Simulation summary

Q: What does PBE+D3(BJ) give for InGaS2 (space group P3m1, no. 156)?
A: The V/N is 23.7 Å^3/atom.

Q: What does PET-OMat-S (machine-learned potential) give for Si3CSn2 (space group Imm2, no. 44)?
A: The V/N is 20.8 Å^3/atom.

Task: estimate the PBE+D3 result for In2GaAlAs4 (space group Pmm2).
Answer: V/N 25.9 Å^3/atom

Task: estimate the DFT-LDA result for Hf2ZrTiCl12 (space group P-31m).
Answer: V/N 23.7 Å^3/atom

Task: estimate the DFT-LDA result for GeSb2SeTe3 (space group R3m, no. 160).
Answer: V/N 28.0 Å^3/atom

Task: estimate the RPBE result for Pb2LaPO6 (space group Fm-3m, no. 225).
Answer: V/N 14.1 Å^3/atom

Q: What does r2SCAN+rVV10 give for In6Se5S (space group Cm)?
A: The V/N is 28.9 Å^3/atom.

Task: estimate the DFT (PBEsol) result for Mg2Zn3O5 (space group Cm, no. 8).
Answer: V/N 11.9 Å^3/atom